Computed values

W at the Ta position (W(Ta)) in trirutile zinc tantalate was studied in hybrid DFT (HSE06), where its (+/0) level relative to the valence band maximum equals 3.11 eV, its (+/0) level's depth below the conduction band minimum equals 1.36 eV, its (0/−) level relative to the valence band maximum equals 3.60 eV, its (0/−) level's depth below the conduction band minimum equals 0.87 eV, its (−/2−) level relative to the valence band maximum equals 3.91 eV and its (−/2−) level's depth below the conduction band minimum equals 0.56 eV.
Li at the Mg position (Li(Mg)) in monoclinic Mg₂ZnTe₃ (Cc) (at (0, 0.08, 0), Wyckoff 4a) was studied in r²SCAN+rVV10 with HSE06 band edges (remark: further charges may be stable), where its (0/−) level relative to the valence band maximum equals 0.52 eV and its (0/−) level's depth below the conduction band minimum equals 2.40 eV.
Within PBE0, the B-F pair (B(Si)–F(O)) in sinoite (disilicon dinitride oxide) (remark: B_Si–F_O(-2) is lower with its parts further apart; the host may rearrange around B_Si–F_O(-2)) is found to have a (0/2−) level relative to the valence band maximum of 6.41 eV.
Sb at the Sn position (Sb(Sn)) in chalcopyrite MgSnP₂ was studied in DD-RSH-CAM, where its (+/0) level relative to the valence band maximum equals 1.80 eV, its (+/0) level's depth below the conduction band minimum equals 0.45 eV, its (0/−) level relative to the valence band maximum equals 2.16 eV and its (0/−) level's depth below the conduction band minimum equals 0.08 eV.
Cd on the Mg site (Cd(Mg)) in rhombohedral ordered Mg₀.₂Cd₀.₈S (R3m) was studied in DD-RSH-CAM, where its (2+/0) level relative to the valence band maximum equals 0.26 eV and its (2+/0) level's depth below the conduction band minimum equals 2.80 eV.
Within hybrid DFT (HSE06), a Bi monovacancy (V(Bi)) in trigonal BiB₂O₄F (P3₂) is found to have a (−/3−) level relative to the valence band maximum of 2.03 eV and a (−/3−) level's depth below the conduction band minimum of 3.92 eV.
Within hybrid DFT (HSE06), interstitial In in Sc4In2O9 (P-3c1) is found to have a (3+/+) level relative to the valence band maximum of 3.86 eV and a (3+/+) level's depth below the conduction band minimum of 1.57 eV.
A Hf self-interstitial (Hfᵢ) in tetragonal BaHfN₂ (P4/nmm) was studied in hybrid DFT (HSE06) (remark: further charges may be stable), where its (4+/3+) level relative to the valence band maximum equals 2.19 eV, its (4+/3+) level's depth below the conduction band minimum equals 0.10 eV, its (3+/2+) level relative to the valence band maximum equals 2.23 eV, its (3+/2+) level's depth below the conduction band minimum equals 0.06 eV, its (2+/+) level relative to the valence band maximum equals 2.26 eV and its (2+/+) level's depth below the conduction band minimum equals 0.02 eV.
Zn on N's site in Zn2TaN3 (Cmc21) (site 4a at 0 0.35 0.86) was studied in DD-RSH-CAM (remark: further charges may be stable), where its (0/−) level relative to the valence band maximum equals 2.97 eV, its (0/−) level's depth below the conduction band minimum equals 1.07 eV, its (−/2−) level relative to the valence band maximum equals 3.85 eV and its (−/2−) level's depth below the conduction band minimum equals 0.20 eV.
Within r²SCAN with HSE06 band edges, Sr on the Pt site (Sr(Pt)) in monoclinic Sr₈PtSi₂O₁₄ (C2) (remark: further charges may be stable) is found to have a (−/2−) level relative to the valence band maximum of 1.48 eV and a (−/2−) level's depth below the conduction band minimum of 2.55 eV.
Within PBE0, the Al-N pair (Al(Zn)–N(O)) in monoclinic InGaZnO₄ (IGZO) (P2/m) (ordered alloy structure) is found to have a (+/0) level relative to the valence band maximum of 1.72 eV.
Within r²SCAN with HSE06 band edges, N at the O position (N(O)) in monoclinic Sr₂Sb₂O₂Se₃ (C2/m) (remark: By its imaginary polar vibration the perfect crystal would distort at 0 K, and these numbers are for the undistorted form) is found to have a (0/−) level relative to the valence band maximum of 0.00 eV and a (0/−) level's depth below the conduction band minimum of 1.16 eV.
Within r²SCAN+rVV10 with HSE06 band edges, Mg at the As position (Mg(As)) in triclinic As₂Se₃ (arsenic triselenide) (P1̄) (2i site at (0.06, 0.13, 0.16)) (remark: further charges may be stable) is found to have a (+/−) level relative to the valence band maximum of 0.51 eV and a (+/−) level's depth below the conduction band minimum of 1.39 eV.
A H interstitial (Hᵢ) in monoclinic SrCa₅S₆ (C2/m) was studied in hybrid DFT (HSE06), where its (+/−) level relative to the valence band maximum equals 2.23 eV and its (+/−) level's depth below the conduction band minimum equals 1.19 eV.
A S monovacancy (V(S)) in hexagonal ordered WSe₀.₅S₁.₅ (P6̄m2) (on the 2g position, fractional coordinates 0, 0, 0.31) was studied in r²SCAN+rVV10 with HSE06 band edges, where its (0/−) level relative to the valence band maximum equals 1.07 eV, its (0/−) level's depth below the conduction band minimum equals 0.35 eV, its (−/2−) level relative to the valence band maximum equals 1.24 eV and its (−/2−) level's depth below the conduction band minimum equals 0.19 eV.
A Pd interstitial (Pdᵢ) in cubic diamond (carbon) was studied in r²SCAN with HSE06 band edges, where its (2+/+) level relative to the valence band maximum equals 0.13 eV, its (2+/+) level's depth below the conduction band minimum equals 5.18 eV, its (+/0) level relative to the valence band maximum equals 0.88 eV, its (+/0) level's depth below the conduction band minimum equals 4.42 eV, its (0/−) level relative to the valence band maximum equals 3.81 eV and its (0/−) level's depth below the conduction band minimum equals 1.50 eV.
The Au-Te pair (Au(Si)–Te(Si)) in diamond cubic silicon was studied in hybrid DFT (HSE06) (remark: at or just beyond a band edge in HSE06), where its (2+/+) level relative to the valence band maximum equals 0.00 eV and its (2+/+) level's depth below the conduction band minimum equals 1.14 eV.
Within r²SCAN with HSE06 band edges, Zr vacancy in K2Zr(BO3)2 (R-3m) is found to have a (3−/4−) level relative to the valence band maximum of 2.93 eV and a (3−/4−) level's depth below the conduction band minimum of 2.37 eV.
K at the Ba position (K(Ba)) in orthorhombic Ba₂InGaO₅ (Imma) was studied in r²SCAN with HSE06 band edges (remark: further charges may be stable), where its (0/−) level relative to the valence band maximum equals 0.32 eV and its (0/−) level's depth below the conduction band minimum equals 2.59 eV.
S vacancy in Mg3ZnS4 (P-43m) was studied in r²SCAN with HSE06 band edges, where its (2+/+) level relative to the valence band maximum equals 2.16 eV, its (2+/+) level's depth below the conduction band minimum equals 1.94 eV, its (+/0) level relative to the valence band maximum equals 2.22 eV, its (+/0) level's depth below the conduction band minimum equals 1.88 eV, its (0/−) level relative to the valence band maximum equals 3.92 eV and its (0/−) level's depth below the conduction band minimum equals 0.18 eV.
Within DD-RSH-CAM, I at the Se position (I(Se)) in tetragonal Ga₂SbSe₄ (P4/nnc) is found to have a (+/3−) level relative to the valence band maximum of 1.94 eV and a (+/3−) level's depth below the conduction band minimum of 0.76 eV.
Within hybrid DFT (HSE06), F at the O position (F(O)) in rhombohedral SrC₂O₂N₂ (strontium cyanate) (R3c) (Wyckoff site 18b, x = 0.17, y = 0.42, z = 0.54) (remark: further charges may be stable) is found to have a (+/−) level relative to the valence band maximum of 3.22 eV and a (+/−) level's depth below the conduction band minimum of 2.16 eV.
A H interstitial (Hᵢ) in rhombohedral LaMg₃Bi₃ (R3̄) was studied in r²SCAN+rVV10 with HSE06 band edges, where its (0/−) level relative to the valence band maximum equals 0.01 eV and its (0/−) level's depth below the conduction band minimum equals 1.03 eV.
A Bi monovacancy (V(Bi)) in trigonal CaMg₂Bi₂ (P3̄m1) was studied in DD-RSH-CAM, where its (+/0) level relative to the valence band maximum equals 0.83 eV, its (+/0) level's depth below the conduction band minimum equals 0.37 eV, its (0/−) level relative to the valence band maximum equals 1.03 eV and its (0/−) level's depth below the conduction band minimum equals 0.17 eV.